DFT results

formula, space group, system, theory, remark, formation enthalpy [eV]
hexagonal WNbS₄, #187, "V_W⁰ defect, 24-atom host supercell, chemical potentials taken from the elemental phases", PET-OMAD-S (machine-learned potential), doubtful: it includes the strain energy of another functional's geometry, 6.18
hexagonal BiNa₃, #194, "Biᵢ⁰ defect, supercell of 24 atoms, under bismuth-rich conditions", LDA, doubtful: it includes the strain energy of another functional's geometry, 0.05
rhombohedral Ca₂NBr, #166, "V_N⁰ defect, biaxially strained by +2.25% in the (0001) plane (ordered-cell indices), supercell of 28 atoms, chemical potentials of the pure elements", LDA, doubtful: it includes the strain energy of another functional's geometry, 4.52
tetragonal K₂Se, #139, "V_K⁰ defect, K-rich chemical potentials, 24 atoms per supercell, biaxial ε_∥ = +1.5% in (001)", MACE-MPA-0 (machine-learned potential), doubtful, 1.42
orthorhombic Al₆NbTa, #65, "Nb_Ta⁰ defect, 32-atom host supercell, chemical potentials taken from the elemental phases", r²SCAN, -, -0.45
tetragonal SiO₂, #119, "V_O⁰ defect (site 2 of 3), supercell of 30 atoms, under oxygen-rich conditions", PBEsol, -, 5.72
SrTiGeO5, P21/c, "neutral Sr vacancy, 32-atom cell, from the pure elements", PBEsol, doubtful, 9.98
hexagonal Re, #194, "Reᵢ⁰ defect, 36-atom host supercell, chemical potentials taken from the elemental phases", PBE, doubtful, 8.29